Simulation summary

Ru2Ta in P63/mmc, hexagonal | DFT-r2SCAN | net magnetic moment 0.0 μB per atom
Sr6CuNi4O15 in C2 | DFT-r2SCAN | net magnetic moment 0.0 μB per atom
BWO (Bi2WO6) in P321, trigonal | DFT-r2SCAN | net magnetic moment 0.0 μB per atom
Sn10RhGe4SbO32 in Fmm2, orthorhombic | DFT-HSE06 | net magnetic moment 0.0 μB per atom
barium pyroborate (Ba2B2O5) in P-1, triclinic | DFT-PBEsol | net magnetic moment 0.0 μB per atom
Mn2W2SiB4 in Immm, orthorhombic | DFT-r2SCAN | net magnetic moment 0.5 μB per atom
Cu3GaAl8O15 in P1 | DFT-r2SCAN | net magnetic moment 0.0 μB per atom
Pt2SeS in P-4m2 | DFT-HSE06 | net magnetic moment 0.0 μB per atom
Sc36NaAs32Te8 in R-3m, rhombohedral | r2SCAN+rVV10 | net magnetic moment 0.0 μB per atom
perovskite lanthanum lutetium oxide | DFT-HSE06 | net magnetic moment 0.0 μB per atom
NbPaLu2O8 in I-4, tetragonal | DFT-HSE06 | net magnetic moment 0.0 μB per atom
Pt17Te31 in P3m1, trigonal | r2SCAN+rVV10 | net magnetic moment 0.0 μB per atom